Task: estimate the HSE06 result for tetragonal SrTeO4 (I4_1/a).
Answer: lattice constant a 7.744 Å, lattice constant b 11.97 Å and lattice constant c 5.476 Å

Q: What does r2SCAN give for hexagonal Ta2PdAl3 (P6_3/mmc)?
A: The lattice constant a is 5.174 Å, the lattice constant c is 7.962 Å, the density is 9.881 g/cm³, the mean distance to the nearest neighbour is 2.627 Å and the shortest distance between two atoms is 2.512 Å.